P substituting for Al at the Σ3 (112)[1-10] symmetric tilt grain boundary in CsCl-type NiAl, 1.24 solute atoms per nm²; r²SCAN; shortest P–Ni interatomic distance 2.26 Å; shortest P–Al interatomic distance 2.58 Å; expansion normal to the boundary relative to the clean boundary -0.03 Å
P substituting for Si at the (110) twin boundary in MnP-type NiSi, 2.94 solute atoms per nm²; r²SCAN; shortest P–Ni interatomic distance 2.23 Å; shortest P–Si interatomic distance 2.57 Å; q_Bader(P solute) -0.42 e; expansion normal to the boundary relative to the clean boundary 0.00 Å